First-principles data

## BaPtBi (P2$_{1}$3)
r²SCAN results
bulk modulus K: 50 GPa